## SnVBr$_{4}$ [P2/m]
r²SCAN+U+rVV10 shifted to the HSE06 gap results
refractive index in the long-wavelength limit: 2.17
optical dielectric constant: 4.72
refractive index n (λ = 589 nm): 2.28
birefringence Δn at long wavelengths: 0.150
birefringence at a wavelength of 589 nm: 0.169
direct-transition absorption onset at α = 1 × 10⁴ cm⁻¹: 3.05 eV

## AuSn$_{2}$ [Pbca]
r2SCAN results
interband ε$_{2}$ at 0.5 eV: 91
interband ε$_{2}$ at 0.75 eV: 75
interband ε$_{2}$ at 1 eV: 75
interband ε$_{2}$ at 1.25 eV: 56
interband ε$_{2}$ at 1.5 eV: 43
interband ε$_{2}$ at 2 eV: 36